Computed values

crystal & symmetry & system & method & fluorine–zinc separation (2 closest Zn atoms neighbouring F or its initial position) [Å] & F–Zn stretching force constant for the 2 nearest Zn atoms among the neighbors of F and of its initial site [eV/Å²] & distance r(F–Zn) to the 3rd–4th nearest Zn (counting atoms neighbouring F or its initial position) [Å] & longitudinal spring constant between fluorine and its 3rd through 4th nearest zinc atoms among the neighbors of its relaxed and initial positions [eV/Å²] \\
\hline
zinc-blende ZnSe & F-43m & F on Se's site, charge +1, F relaxed off the site & hybrid DFT (HSE06) & 2.03 & 3.1 & 3.41 & -0.5 \\